[r²SCAN+rVV10] α-cristobalite SiO2(101) with 4.9 single silanols per nm², band of the Hf-N stretch of N bonded to two C and Hf (mixed with the rock of CH3 bonded to N; symmetric N-C stretch of CH3 bonded to N; 2 modes per cell) at the reacting site after the step B-O-H* + Hf(NMe2)4 → B-O-Hf(NMe2)3* + HNMe2 (earlier: BCl3 binds at O-H and loses Cl as HCl, then H2O replaces the grafted group's Cl with OH, releasing HCl (twice)), 1.6 nm² cell (remark: such values missed their lab check in r2SCAN+rVV10; the product may have lower forms): harmonic wavenumber (intensity-weighted mean) = 537 cm-1, harmonic wavenumber with D in place of H = 473 cm-1